rev-vdW-DF2 run on SnCdSe2 (P-6m2), on the lattice of SnHgSe2 finished: mean distance to the nearest neighbour = 2.693 Å, mean distance from the Cd site to its 3 nearest neighbours = 2.560 Å
DFT (PBE) run on HgZnCl4, two-dimensional (2D) nanosheet, in-plane uniaxial ε = +3%, ⊥ shortest lattice translation, other dimensions kept constant finished: mean distance to the nearest neighbour = 2.549 Å, height between the outermost atoms = 2.813 Å, shortest distance from Zn to its first shell of neighbours = 2.490 Å, longest distance from Zn to its first shell of neighbours = 2.553 Å
DFT (PBEsol) run on rhombohedral Pb6ZnSe7 (R-3m, #166), +3.6% [0001] uniaxial strain, lateral dimensions fixed finished: mean distance to the nearest neighbour = 3.008 Å, shortest distance from Zn to its first shell of neighbours = 2.790 Å, longest distance from Zn to its first shell of neighbours = 2.790 Å
DFT (PBEsol) run on monoclinic titania (TiO2) (P21/c, #14), keeping the HfO2 lattice (remark: doubtful: a control may not isolate what it is meant to, or may not be quite as described) finished: mean distance to the nearest neighbour = 1.851 Å, mean distance from the Ti site to its 7 nearest neighbours = 2.179 Å